Computed values

With r2SCAN+rVV10 on rescaled rev-vdW-DF2 geometries, we obtain for F in place of one Ru atom in the top plane of the Ru(10-11) surface (F relaxes off the site) (remark: the same calculation in rev-vdW-DF2 missed its lab check on pure metals) a substitution energy of F for Ru (F referenced to gas-phase HF minus ½ H2, Ru to solid Ru) of 0.05 eV and a segregation energy relative to the equivalent site 4.4 Å below the surface (negative if this site is favored) of -4.36 eV. With BEEF-vdW on rescaled rev-vdW-DF2 geometries, we obtain for the tetragonal MoSi2(110) surface (Mo/Si-terminated) containing one Ni-on-Si point defect at a depth of 2.3 Å (remark: the same calculation in rev-vdW-DF2 missed its lab check on pure metals) a substitution energy relative to bulk Si and ferromagnetic bulk Ni of 1.52 eV and a segregation energy relative to the equivalent site 4.5 Å below the surface (negative if this site is favored) of -0.22 eV. With rev-vdW-DF2, we obtain for Rh in place of one Si atom 0.5 Å below the Si/Ti-terminated C54-TiSi2(131) surface (axes a < b < c) (remark: this method missed its lab check on pure metals; metastable, as a structure with a displaced host atom lies lower) an energy to replace one silicon atom with rhodium using the elemental solids as reservoirs of -0.09 eV and a segregation energy relative to the equivalent site 4.6 Å below the surface (negative if this site is favored) of -1.07 eV. Calculations on Mo in place of one Si atom in the top plane of the Si/Ti-terminated Ti5Si3(0001) surface with BEEF-vdW on rescaled rev-vdW-DF2 geometries (remark: the same calculation in rev-vdW-DF2 missed its lab check on pure metals) yield an energy to replace one silicon atom with molybdenum using the elemental solids as reservoirs of 2.41 eV and a segregation energy relative to the equivalent site 5.1 Å below the surface (negative if this site is favored) of -0.52 eV. With RPBE on rescaled rev-vdW-DF2 geometries, we obtain for Sn substituting for one Si atom in the top layer of Si/Ti-terminated TiSi(210) (lattice parameters b < c < a) (remark: the same calculation in rev-vdW-DF2 missed its lab check on pure metals; run without spin, though it may be magnetic) a substitutional energy of Sn at the Si site (reference states: crystalline α-Sn and Si) of 0.30 eV and a segregation energy relative to the equivalent site 5.0 Å below the surface (negative if this site is favored) of -1.74 eV.